Computed values

With RPBE, we obtain for an ordered substitutional alloy with Mn occupying 1/8 of the Al sites in AlN (P6_3mc, no. 186) (wurtzite, charge-neutral Al7MnN8 supercell, space group P3m1) an average lattice constant a (per host unit cell) of 3.170 Å and an average lattice parameter c referred to the host unit cell of 5.049 Å. Calculations on an ordered substitutional alloy with Pb occupying 1/16 of the Ge sites in Ge (Fd-3m, no. 227) (F-43m Ge15Pb simulation cell, zero net charge) with DFT-PBEsol yield an average lattice constant a (per host unit cell) of 5.759 Å. With DFT-PBEsol, we obtain for an ordered substitutional alloy with Cd occupying 1/8 of the Ga sites in GaN (P6_3mc, no. 186) (wurtzite, charge-neutral Ga7CdN8 supercell, space group P3m1) an average lattice constant a (per host unit cell) of 3.218 Å and an average lattice parameter c referred to the host unit cell of 5.298 Å. With RPBE, we obtain for an ordered substitutional alloy with Si occupying 1/8 of the As sites in GaAs (F-43m, no. 216) (F-43m Ga8As7Si simulation cell, zero net charge) an average lattice constant a (per host unit cell) of 5.794 Å.